HSE06 on r2SCAN geometries gives the recoil ejection of SiHCl2 from the surface of hydrogen-terminated silicon (110) surface (one H per topmost atom) after uptake of 2.4 HCl per square nanometer (SiHCl2 group with 1 Si–Si back-bond and its Si at 1.19 Å below the outermost atom, launched as a whole along the outward normal, 1.25 nm² surface cell, T = 0 K) (remark: the same calculation in r2SCAN missed its lab check on differences between elements' cohesive energies) a ΔE for removal of neutral SiHCl2 to infinity (all atoms frozen) of 3.05 eV. RPBE on r2SCAN geometries predicts that the recoil ejection of Cl from the surface of aminated monoclinic HfO2(001), with 3.8 bridging NH2 and 3.8 bridging OH per nm², then modified (added HCl: 5.7 per nm²) (kick along the outward normal to the Cl atom, which has no covalent bonds to the surface and lies 0.08 Å below the highest atom, 1.06 nm² cell at 0 K) (remark: not checked against measurements; it's an ion on the surface but leaves neutral, so this includes moving an electron) has a rigid dissociation energy for loss of neutral Cl (no atoms relaxed) of 4.89 eV. r2SCAN+rVV10 on r2SCAN geometries predicts that the recoil ejection of Br from the surface of HBr-dosed clean amorphous InGaZnO4, 6.0 HBr/nm² (Br recoil perpendicular to and away from the surface, outermost site, 1 Br–Zn surface bond, cell area 1.16 nm², 0 K) (remark: not checked against measurements; a learned potential made the glass) has a rigid dissociation energy for loss of neutral Br (no atoms relaxed) of 4.10 eV. PBEsol on r2SCAN geometries predicts that the recoil ejection of Cl from the surface of copper (111) (clean starting surface, added chlorine coverage 9.1 nm⁻²) (T = 0 K, cell area A = 0.66 nm², outward recoil ⊥ surface, outermost Cl bound to 3 substrate Cu atoms) (remark: the same calculation in r2SCAN missed its lab check on differences between elements' cohesive energies) has a rigid dissociation energy for loss of neutral Cl (no atoms relaxed) of 2.96 eV. r2SCAN+rVV10 on r2SCAN geometries gives the recoil ejection of Mo from the surface of molybdenum (110) (clean starting surface, added sulfur coverage 3.6 nm⁻²) (outward normal recoil of Mo (10 Mo-Mo, 1 Mo-S surface bonds, depth 1.68 Å below the top atom), cell area 0.84 nm², 0 K) (remark: the same calculation in r2SCAN missed its lab check on differences between elements' cohesive energies) a rigid dissociation energy for loss of neutral Mo (no atoms relaxed) of 7.84 eV. PBEsol on r2SCAN geometries gives the recoil ejection of ZrCl3 from the surface of m-ZrO2(-111) (bare, then O exchanged for 2 Cl, 5.3/nm²) (whole ZrCl3 group kicked along the outward surface normal, 3 Zr–Cl bonds to the surface, group's Zr atom 1.59 Å below the topmost atom, 1.33 nm² cell, 0 K) (remark: not checked against measurements) a ΔE for removal of neutral ZrCl3 to infinity (all atoms frozen) of 5.94 eV. r2SCAN+rVV10 on r2SCAN geometries gives the recoil ejection of Ti from the surface of TiN(100) after 2.8 per nm² N-to-3 F replacements on the bare surface (Ti given momentum along the outward surface normal, 1 Ti-N and 4 Ti-F bonds to the rest of the surface, Δz = 0.20 Å below the highest atom, 0.71 nm² cell, 0 K) (remark: not checked against measurements; the free atom's calculated spin isn't the real one's) a rigid dissociation energy for loss of neutral Ti (no atoms relaxed) of 10.94 eV. r²SCAN gives the recoil ejection of SiO3 from the surface of initially bare β-Si3N4(10-10), then modified (2 N replaced by 3 O: 3.0 per nm²) (kick along the outward normal to the group SiO3 as a whole with ligands that it shared with its neighbours, which has 1 Si-N and 3 O-Si bonds to the surface and whose Si lies 1.04 Å below the highest atom, 1.32 nm² cell at 0 K) (remark: not checked against measurements) a ΔE for removal of neutral SiO3 to infinity (all atoms frozen) of 18.16 eV. PBEsol on r2SCAN geometries predicts that the recoil ejection of ZnF from the surface of initially bare wurtzite ZnO(10-10), then modified (O replaced by 2 F: 0.7 per nm²) (kick along the outward normal to the group ZnF as a whole with ligands that it shared with its neighbours, which has 2 Zn-O, 1 Zn-F and 1 F-Zn bonds to the surface and whose Zn lies 1.36 Å below the highest atom, 1.34 nm² cell at 0 K) (remark: not checked against measurements) has a ΔE for removal of neutral ZnF to infinity (all atoms frozen) of 5.92 eV. r2SCAN+rVV10 on r2SCAN geometries gives the recoil ejection of F from the surface of F/Ge(100) at a coverage of 6.3 nm⁻² (substrate initially bare with p(2×2) buckled dimers) (F recoil perpendicular to and away from the surface, outermost site, 1 F–Ge surface bond, cell area 1.28 nm², 0 K) (remark: the same calculation in r2SCAN missed its lab check on differences between elements' cohesive energies) a rigid dissociation energy for loss of neutral F (no atoms relaxed) of 4.69 eV.